DFT results

With r²SCAN+rVV10, we obtain for alpha-Bi2SeO5 (Aem2, No. 39) a hole conductivity effective mass (directional harmonic mean) of 2.013 m_0. With r²SCAN, we obtain for ordered Cd0.75Mg0.25S0.5Te0.5 (Pmm2, No. 25) (+1.6% biaxial strain in the (100) plane, other dimensions held) a mean NN distance of 2.668 Å, a smallest first-neighbour distance of magnesium of 2.534 Å and a maximum distance from Mg to its first-shell neighbors of 2.792 Å. Calculations on Sr2PbB3P3O15 (C2, No. 5) (+3% uniaxial strain along [100], other dimensions held) with GGA-PBEsol yield a calculated minimum direct energy gap of 4.973 eV. Calculations on Mg2CuHg3O6 (C2/m, No. 12) with MACE-MPA-0 (machine-learned potential) yield a mean atomic volume of 13.8 Å^3/atom. Calculations on Mn3Al4 (Immm, No. 71) with MACE-MPA-0 (machine-learned potential) yield a mean atomic volume of 13.8 Å^3/atom. Calculations on scheelite-type lutetium vanadate (I41/a, No. 88) (+2.4% uniaxial strain along [100]) with PET-OMat-S (machine-learned potential) yield a strain energy E_s of 3.353 meV atom⁻¹ and a uniaxial stress (+ tensile, − compressive) of 3.888 GPa. Calculations on AlBiTe (Pnma, No. 62) with PET-OMat-S (machine-learned potential) (remark: doubtful: it relaxed to a cell whose proportions differ from the given one's by over 8%) yield a G_H of 14.84 GPa, a Hill Young's modulus E_H of 35.59 GPa, a ν (Hill average) of 0.199, an aggregate compressional wave velocity V_P of 2.575 km/s, a polycrystalline transverse sound velocity of 1.578 km/s and a Debye temperature derived from elastic moduli of 160.5 K. Calculations on Li2ZnGeO4 (I-42m) with r²SCAN yield a hole conductivity effective mass (directional harmonic mean) of 1.666 m_0.